DFT results

ωB97M(2) with measured sublimation enthalpies gives the reaction Ru(acac)2(CO)2(g) + 6 H2O(g) → Ru(s) + 12 CO(g) + 13 H2(g) (acac: acetylacetonate) (remark: the same calculation in ωB97M-V missed its lab check) a reaction enthalpy at 298 K of 13.10 eV.
CCSD(T) with measured sublimation enthalpies predicts that the reaction MoCp(CO)2(NO)(g) + 4 H2O(g) → Mo(s) + 7 CO(g) + 13/2 H2(g) + 1/2 N2(g) has a reaction enthalpy at 298 K of 4.13 eV.